## trigonal Ag2 P4 Sr3 Zn2 [P-3m1]
DFT-PBEsol results
N(E) within ~0.4 eV of E<sub>F</sub>: 0.115 states/eV per atom

## monoclinic Au5 Cl2 P1 S4 [Cm]
DFT (LDA) results
remark: doubtful: it includes the strain energy of another functional's geometry
enthalpy of formation: -0.1 eV per atom